First-principles data

amorphous In-Ga-Zn oxide (In:Ga:Zn = 3:1:2), Zn atom (bonded to 4 O; 2.46 Å from the defect) at interstitial H (charge +1; as a hydroxyl; nearest metals Zn at 2.3 Å, Zn at 2.5 Å, Zn at 2.5 Å, In at 2.6 Å and In at 2.7 Å) by r2SCAN (remark: not checked against measurements; a learned potential made the glass; without the cell's charged background, about 0.2 eV higher per unit of positive charge; with the core hole its sign may differ) → initial-state Zn 1s binding-energy shift (relative to its element's mean in the defect-free film) 0.00 eV, initial-state Zn 1s binding-energy shift (relative to the same atom without the defect) -0.11 eV
amorphous indium zinc oxide with an atomic In:Zn ratio of 1:3, Zn atom (bonded to 4 O; 3.32 Å from the defect) at interstitial H (charge -1; as a hydroxyl; nearest metals Zn at 2.2 Å, In at 2.4 Å, Zn at 2.5 Å, In at 2.6 Å and Zn at 2.6 Å) by r2SCAN (remark: not checked against measurements; a learned potential made the glass; it may ionize in a larger cell; metals trap two of the electrons, and in HSE06 such forms are almost never as stable as charge +1; includes a lasting rearrangement of the glass; without the cell's charged background, about 0.2 eV higher per unit of positive charge; with the core hole its sign may differ) → initial-state Zn 1s binding-energy shift (relative to its element's mean in the defect-free film) -0.12 eV, initial-state Zn 1s binding-energy shift (relative to the same atom without the defect) 0.09 eV
amorphous 2:1:1 indium-gallium-zinc oxide, Zn atom (bonded to 3 O; 2.82 Å from the defect) at interstitial H (charge -1; as a hydroxyl; nearest metals In at 2.6 Å, In at 2.7 Å, Zn at 2.8 Å, Ga at 2.8 Å and Zn at 3.2 Å) by r2SCAN (remark: not checked against measurements; a learned potential made the glass; it may ionize in a larger cell; metals trap two of the electrons, and in HSE06 such forms are almost never as stable as charge +1; without the cell's charged background, about 0.2 eV higher per unit of positive charge; with the core hole its sign may differ) → initial-state Zn 1s binding-energy shift (relative to its element's mean in the defect-free film) 0.91 eV, initial-state Zn 1s binding-energy shift (relative to the same atom without the defect) 0.06 eV
non-crystalline InGaZnO4 formed by cooling at 270 kelvin per picosecond, Zn atom (bonded to 4 O; 3.79 Å from the defect) at an O vacancy (charge 0; the missing O was bonded to 2 In and 1 Ga; nearest metals In at 1.7 Å, In at 1.8 Å, Ga at 2.4 Å, Ga at 3.5 Å and In at 3.7 Å) by r2SCAN (remark: not checked against measurements; a learned potential made the glass; includes a lasting rearrangement of the glass; with the core hole its sign may differ) → initial-state Zn 1s binding-energy shift (relative to its element's mean in the defect-free film) -0.02 eV, initial-state Zn 1s binding-energy shift (relative to the same atom without the defect) -0.05 eV
amorphous In-Ga-Zn oxide (In:Ga:Zn = 1:1:2), Zn atom (bonded to 4 O; to 5 O without the defect; 3.67 Å from the defect) at interstitial H (charge -1; as a hydroxyl; nearest metals Zn at 2.4 Å, Ga at 2.6 Å, Ga at 2.7 Å, Zn at 3.0 Å and Ga at 3.0 Å) by r2SCAN (remark: not checked against measurements; a learned potential made the glass; metals trap two of the electrons, and in HSE06 such forms are almost never as stable as charge +1; without the cell's charged background, about 0.2 eV higher per unit of positive charge; with the core hole its sign may differ) → initial-state Zn 1s binding-energy shift (relative to its element's mean in the defect-free film) 0.00 eV, initial-state Zn 1s binding-energy shift (relative to the same atom without the defect) 0.23 eV
amorphous 1:2:1 indium-gallium-zinc oxide, Zn atom (neighbours O at 1.90, 1.91 and 2.17 Å; H at 1.70 Å; nearest metal In at 3.11 Å; 1.7 Å from the defect) at an O vacancy holding two H (charge +2; as one H on metal and a hydroxyl; the missing O was bonded to 1 In, 2 Ga and 1 Zn; nearest metals Zn at 1.8 Å, In at 2.0 Å, Ga at 2.4 Å, Ga at 2.8 Å and Ga at 3.2 Å) by r2SCAN (remark: not checked against measurements; a learned potential made the glass; includes a lasting rearrangement of the glass; without the cell's charged background, about 0.2 eV higher per unit of positive charge; with the core hole its sign may differ) → initial-state Zn 1s binding-energy shift (relative to its element's mean in the defect-free film) 0.56 eV, initial-state Zn 1s binding-energy shift (relative to the same atom without the defect) 0.98 eV
amorphous gallium zinc oxide with an atomic Ga:Zn ratio of 1:2, Zn atom (bonded to 3 O; to 4 O without the defect; 2.36 Å from the defect) at an O vacancy (charge +2; the missing O was bonded to 1 Ga and 3 Zn; nearest metals Ga at 2.1 Å, Zn at 2.2 Å, Zn at 2.4 Å, Zn at 3.1 Å and Zn at 3.1 Å) by r2SCAN (remark: not checked against measurements; a learned potential made the glass; without the cell's charged background, about 0.2 eV higher per unit of positive charge; with the core hole its sign may differ) → initial-state Zn 1s binding-energy shift (relative to its element's mean in the defect-free film) 0.79 eV, initial-state Zn 1s binding-energy shift (relative to the same atom without the defect) 0.83 eV
amorphous 1:1:4 indium-gallium-zinc oxide, Zn atom (bonded to 4 O; 2.79 Å from the defect) at interstitial H (charge +1; as a hydroxyl; nearest metals Zn at 2.3 Å, Zn at 2.4 Å, Zn at 2.5 Å, Zn at 2.6 Å and In at 2.7 Å) by r2SCAN (remark: not checked against measurements; a learned potential made the glass; without the cell's charged background, about 0.2 eV higher per unit of positive charge; with the core hole its sign may differ) → initial-state Zn 1s binding-energy shift (relative to its element's mean in the defect-free film) -0.47 eV, initial-state Zn 1s binding-energy shift (relative to the same atom without the defect) 0.05 eV
amorphous 5:1:6 indium-gallium-zinc oxide, Zn atom (bonded to 4 O; 3.77 Å from the defect) at an O vacancy holding one H (charge +1; as H on metal; the missing O was bonded to 2 In and 2 Zn; nearest metals Zn at 1.9 Å, In at 2.0 Å, In at 2.2 Å, Zn at 2.4 Å and Zn at 3.0 Å) by r2SCAN (remark: not checked against measurements; a learned potential made the glass; without the cell's charged background, about 0.2 eV higher per unit of positive charge; with the core hole its sign may differ) → initial-state Zn 1s binding-energy shift (relative to its element's mean in the defect-free film) -0.63 eV, initial-state Zn 1s binding-energy shift (relative to the same atom without the defect) 0.05 eV
amorphous 1:3:6 indium-gallium-zinc oxide, Zn atom (bonded to 4 O; 2.47 Å from the defect) at interstitial H (charge +1; as a hydroxyl; nearest metals Zn at 2.5 Å, Zn at 2.5 Å, In at 2.7 Å, Ga at 2.9 Å and Zn at 3.0 Å) by r2SCAN (remark: not checked against measurements; a learned potential made the glass; the structure isn't a minimum in HSE06; without the cell's charged background, about 0.2 eV higher per unit of positive charge; with the core hole its sign may differ) → initial-state Zn 1s binding-energy shift (relative to its element's mean in the defect-free film) 0.00 eV, initial-state Zn 1s binding-energy shift (relative to the same atom without the defect) 0.09 eV
amorphous 3:2:1 indium-gallium-zinc oxide, Zn atom (bonded to 4 O and 1 H; to 5 O without the defect; 2.03 Å from the defect) at an O vacancy holding two H (charge 0; as two H on metals; the missing O was bonded to 2 In and 1 Zn; nearest metals In at 2.0 Å, Zn at 2.3 Å, In at 2.4 Å, Ga at 2.8 Å and Ga at 3.4 Å) by r2SCAN (remark: not checked against measurements; a learned potential made the glass; with the core hole its sign may differ) → initial-state Zn 1s binding-energy shift (relative to its element's mean in the defect-free film) 0.09 eV, initial-state Zn 1s binding-energy shift (relative to the same atom without the defect) 0.71 eV
amorphous indium zinc oxide with an atomic In:Zn ratio of 1:2, Zn atom (bonded to 4 O; 3.96 Å from the defect) at an O vacancy holding two H (charge +2; as one H on metal and a hydroxyl; the missing O was bonded to 2 In and 2 Zn; nearest metals Zn at 2.0 Å, In at 2.1 Å, In at 2.6 Å, Zn at 3.0 Å and Zn at 3.0 Å) by r2SCAN (remark: not checked against measurements; a learned potential made the glass; without the cell's charged background, about 0.2 eV higher per unit of positive charge; with the core hole its sign may differ) → initial-state Zn 1s binding-energy shift (relative to its element's mean in the defect-free film) 0.35 eV, initial-state Zn 1s binding-energy shift (relative to the same atom without the defect) 0.08 eV
amorphous 4:2:3 indium-gallium-zinc oxide, Zn atom (bonded to 5 O; to 4 O without the defect; 3.55 Å from the defect) at an O vacancy (charge +2; the missing O was bonded to 2 In, 1 Ga and 1 Zn; nearest metals Zn at 1.8 Å, Ga at 2.5 Å, In at 2.6 Å, In at 2.7 Å and Zn at 3.5 Å) by r2SCAN (remark: not checked against measurements; a learned potential made the glass; the structure isn't a minimum in HSE06; without the cell's charged background, about 0.2 eV higher per unit of positive charge; with the core hole its sign may differ) → initial-state Zn 1s binding-energy shift (relative to its element's mean in the defect-free film) 0.08 eV, initial-state Zn 1s binding-energy shift (relative to the same atom without the defect) 0.06 eV
amorphous In-Ga-Zn oxide (In:Ga:Zn = 1:4:1), Zn atom (bonded to 5 O; 3.77 Å from the defect) at interstitial H (charge -1; as H on metal; nearest metals Ga at 1.6 Å, Zn at 2.5 Å, Ga at 2.7 Å, In at 2.9 Å and In at 3.3 Å) by r2SCAN (remark: not checked against measurements; a learned potential made the glass; usually not the lowest form at this charge; without the cell's charged background, about 0.2 eV higher per unit of positive charge; with the core hole its sign may differ) → initial-state Zn 1s binding-energy shift (relative to its element's mean in the defect-free film) 0.03 eV, initial-state Zn 1s binding-energy shift (relative to the same atom without the defect) -0.60 eV
amorphous 1:3:2 indium-gallium-zinc oxide, Zn atom (bonded to 3 O and 1 H; to 3 O without the defect; 1.69 Å from the defect) at an O vacancy holding one H (charge +1; as H on metal; the missing O was bonded to 1 In, 1 Ga and 1 Zn; nearest metals Zn at 1.7 Å, Ga at 2.0 Å, In at 2.6 Å, Ga at 3.1 Å and Ga at 3.2 Å) by r2SCAN (remark: not checked against measurements; a learned potential made the glass; without the cell's charged background, about 0.2 eV higher per unit of positive charge; with the core hole its sign may differ) → initial-state Zn 1s binding-energy shift (relative to its element's mean in the defect-free film) 1.12 eV, initial-state Zn 1s binding-energy shift (relative to the same atom without the defect) 0.47 eV
amorphous Ga-Zn oxide (Ga:Zn = 1:5), Zn atom (bonded to 4 O; 2.93 Å from the defect) at interstitial H (charge +1; as a hydroxyl; nearest metals Zn at 2.3 Å, Zn at 2.4 Å, Zn at 2.5 Å, Zn at 2.7 Å and Zn at 2.7 Å) by r2SCAN (remark: not checked against measurements; a learned potential made the glass; includes a lasting rearrangement of the glass; without the cell's charged background, about 0.2 eV higher per unit of positive charge; with the core hole its sign may differ) → initial-state Zn 1s binding-energy shift (relative to its element's mean in the defect-free film) -0.01 eV, initial-state Zn 1s binding-energy shift (relative to the same atom without the defect) -0.11 eV
amorphous indium zinc oxide with an atomic In:Zn ratio of 1:1, Zn atom (bonded to 4 O; 3.92 Å from the defect) at interstitial H (charge -1; as a hydroxyl; nearest metals In at 2.3 Å, In at 2.7 Å, Zn at 2.8 Å, In at 2.8 Å and Zn at 3.0 Å) by r2SCAN (remark: not checked against measurements; a learned potential made the glass; it may ionize in a larger cell; metals trap two of the electrons, and in HSE06 such forms are almost never as stable as charge +1; includes a lasting rearrangement of the glass; without the cell's charged background, about 0.2 eV higher per unit of positive charge; with the core hole its sign may differ) → initial-state Zn 1s binding-energy shift (relative to its element's mean in the defect-free film) 0.41 eV, initial-state Zn 1s binding-energy shift (relative to the same atom without the defect) 0.07 eV
amorphous 2:1:3 indium-gallium-zinc oxide, Zn atom (bonded to 5 O; to 4 O without the defect; 3.00 Å from the defect) at interstitial H (charge -1; as a hydroxyl; nearest metals Zn at 2.3 Å, Zn at 2.4 Å, Zn at 2.5 Å, In at 2.5 Å and Zn at 2.7 Å) by r2SCAN (remark: not checked against measurements; a learned potential made the glass; it may ionize in a larger cell; metals trap two of the electrons, and in HSE06 such forms are almost never as stable as charge +1; includes a lasting rearrangement of the glass; without the cell's charged background, about 0.2 eV higher per unit of positive charge; with the core hole its sign may differ) → initial-state Zn 1s binding-energy shift (relative to its element's mean in the defect-free film) 0.00 eV, initial-state Zn 1s binding-energy shift (relative to the same atom without the defect) -0.26 eV
amorphous gallium zinc oxide with an atomic Ga:Zn ratio of 1:1, Zn atom (bonded to 4 O; 3.78 Å from the defect) at an O vacancy holding one H (charge -1; as H on metal; the missing O was bonded to 2 Ga and 2 Zn; nearest metals Ga at 1.3 Å, Zn at 1.8 Å, Zn at 2.1 Å, Zn at 3.2 Å and Zn at 3.4 Å) by r2SCAN (remark: not checked against measurements; a learned potential made the glass; metals trap two of the electrons, and in HSE06 such forms are almost never as stable as charge +1; without the cell's charged background, about 0.2 eV higher per unit of positive charge; with the core hole its sign may differ) → initial-state Zn 1s binding-energy shift (relative to its element's mean in the defect-free film) -0.42 eV, initial-state Zn 1s binding-energy shift (relative to the same atom without the defect) 0.04 eV
amorphous In-Ga-Zn oxide (In:Ga:Zn = 4:1:1), Zn atom (neighbours O at 1.98, 1.99 and 2.01 Å; H at 1.61 Å; nearest metal In at 2.77 Å; 1.61 Å from the defect) at interstitial H (charge -1; as H on metal; nearest metals Zn at 1.6 Å, In at 1.8 Å, In at 3.0 Å, Ga at 3.2 Å and In at 3.2 Å) by r2SCAN (remark: not checked against measurements; a learned potential made the glass; usually not the lowest form at this charge; without the cell's charged background, about 0.2 eV higher per unit of positive charge; with the core hole its sign may differ) → initial-state Zn 1s binding-energy shift (relative to its element's mean in the defect-free film) 0.23 eV, initial-state Zn 1s binding-energy shift (relative to the same atom without the defect) -0.29 eV